Simulation summary

HSE06 on r2SCAN geometries predicts that 4H-SiC:V (P63mc, 1.56% of Si sites, [V] = 7.6×10²⁰ cm⁻³) (periodic supercell, dopant charge state q = 0, k site next to 4 C, undoped r2SCAN cell parameters, site point group Cs, SOC not included) (remark: not checked against measurements; another form is close in energy, and other methods may prefer it) has a calculated mean energy of the lowest majority-spin V d level in the gap (above the valence band edge) of 0.29 eV, a calculated bottom of the lowest majority-spin V d level in the gap (above the valence band edge) of 0.27 eV, a calculated top of the lowest majority-spin V d level in the gap (above the valence band edge) of 0.35 eV, a filling of the lowest majority-spin V d level in the gap of 100 % and a share on V of the lowest majority-spin V d level in the gap of 70 %.